Simulation summary

PBEsol on HSE06 geometries run on α-Al₂O₃ [R3̄c], zirconium–zirconium defect pair (Zr_Al–Zr_Al), charge +1, spin 1/2, about D3 symmetry, nucleus: Zr with 6 O at 2.02 to 2.16 Å, part of the defect and with the most spin, mean of 2 alike (remark: hardly checked against measurements for such a metal; much of the isotropic part may be the PAW potential's error; the isotropic part is numerically unsure by about 3 MHz; the orbital term is left out, and may be large; the isotropic part lacks core polarization) finished: isotropic ⁹¹Zr hyperfine coupling a = 16.4 MHz
r²SCAN run on amorphous In-Ga-O with In:Ga = 1:1, metal atom (of those within 4 Å) whose 1s level changes most at an O vacancy (charge +2) (remark: such values missed their lab check, which had only other elements; a learned potential made the glass; some sites aren't minima in HSE06; some sites include a lasting rearrangement of the glass) finished: size of the quadrupole coupling C_Q of ¹¹⁵In (mean over the 7 sites where it's bonded to 6 O) = 247 MHz
ωB97M-V//r2SCAN+rVV10 run on SiMe2Cl2 adsorbed on bare monoclinic ZrO2(-111), molecularly adsorbed at 0.75 per nm² (remark: not checked against measurements; at best metastable, as a reacted form is lower in r2SCAN+rVV10) finished: adsorption energy (negative if bound) = -0.95 eV
r2SCAN ΔSCF on r2SCAN+rVV10 geometries run on bare Mo(110), O atom (bonded to C and Si) of intact adsorbed SiPh(OMe)3, coverage 0.65 per nm² (remark: not checked against measurements) finished: initial-state part of the O 1s shift (relative to O bonded to C and Si in gaseous SiPh(OMe)3, after adding the adsorbate-free surface's work function) = 1.69 eV
HSE06//r2SCAN+rVV10 run on a single Rh adatom on Si(100)-(2×1), with one H on each dimer atom (remark: the same calculation in r2SCAN+rVV10 missed its lab check on barriers; the adatom is metastable, as it's lower once it enters or rearranges the surface; it may sink or react before it hops; it lies within the top layers, so is no ordinary adatom) finished: hopping diffusion barrier in the easiest direction = 0.567 eV, hopping diffusion barrier in the second easiest direction = 1.108 eV
ωB97X-D3(BJ) run on pre-reaction complex for the gas-phase abstraction reaction Pt(CH₃)₂(CO)₂ + O → Pt(CH₂)(CH₃)(CO)₂ + OH, S = 1 finished: C-H distance (bond that the reaction breaks) = 1.10 Å, C-H Mayer bond order (bond that the reaction breaks) = 0.95, O-H distance (bond that the reaction forms) = 2.75 Å, O-H Mayer bond order (bond that the reaction forms) = 0.00
LAK on r2SCAN geometries run on amorphous Ga-Zn-O with Ga:Zn = 1:2, O atom (bonded to 2 Ga and 1 Zn at 1.85 to 1.99 Å), quenched, defect-free, sample ID 7 (remark: such values missed their lab check; a learned potential made the glass) finished: quadrupole coupling C_Q of ¹⁷O = 5.38 MHz
B3LYP-D4/C-PCM run on TS for cleavage of the Ga-O bond of the Ga₂O₃ cluster model Ga(OH)F(H₂O)-OGa(OH)₂(H₂O) by acid hydrolysis with aqueous H₃O⁺, 3 further explicit waters, etchant at 1 mol/L, hydrolysis; at this point: Ga-O breaks finished: magnitude of the imaginary frequency = 103 cm-1
r2SCAN with a full core hole run on amorphous In-Ga-Zn oxide (In:Ga:Zn = 5:1:6), O atom (neighbours In at 2.16 Å (which has 5 O), In at 2.16 Å (5 O), In at 2.26 Å (5 O), In at 2.27 Å (6 O); 2.71 Å from the defect) at an O vacancy (charge +2; the missing O was bonded to 3 In; nearest metals In at 2.1 Å, In at 2.3 Å, In at 2.4 Å, In at 3.0 Å and In at 3.2 Å), 1 eV broadening, energy scale calibrated to ZnO's measured peak (remark: such values missed their lab check; a learned potential made the glass) finished: onset of the O K-edge absorption (where the cross-section reaches 0.25 Mb) = 531.16 eV, centroid of the O K-edge absorption (over 528 to 548 eV) = 537.95 eV, peak energy of the O K-edge absorption (1st of 2 peaks) = 534.6 eV, peak energy of the O K-edge absorption (2nd of 2 peaks) = 537.4 eV
r²SCAN run on amorphous In-Zn-O with In:Zn = 1:2, Zn atom (bonded to 5 O; 3.22 Å from the defect) at interstitial H (charge -1; as H on metal; nearest metals Zn at 1.9 Å, In at 1.9 Å, Zn at 1.9 Å, Zn at 3.2 Å and Zn at 3.2 Å) (remark: not checked against measurements; a learned potential made the glass; usually not the lowest form at this charge; includes a lasting rearrangement of the glass; without the cell's charged background, about 0.2 eV higher per unit of positive charge; with the core hole its sign may differ) finished: initial-state Zn 1s binding-energy shift (relative to its element's mean in the defect-free film) = 0.02 eV, initial-state Zn 1s binding-energy shift (relative to the same atom without the defect) = 0.16 eV
optB88-vdW//rev-vdW-DF2 run on Sc(Me-amd)Cp2 adsorbed on Al/Sc-terminated Al3Sc(111) precovered with 2.0 (Cp) per nm², 2.03 nm² cell, Me-amd: N,N'-dimethylacetamidinate (remark: the same calculation in rev-vdW-DF2 missed its lab check on clean surfaces) finished: adsorption energy (negative if bound) = -1.31 eV, change in adsorption energy from the clean surface (positive if weaker) = 0.01 eV
G0W0 from r2SCAN + r2SCAN relaxation energies run on Aurivillius-phase Ta₂Bi₂SrO₉ [Cmc2₁], tungsten substituting for strontium (remark: spin-orbit coupling matters here, and is left out; less sure for a partly filled d or f shell; the host's gap is unsure; a doubtful quasiparticle; not converged with the cell's size; not checked against measurements) finished: transition level above valence band (+1/0) = 3.92 eV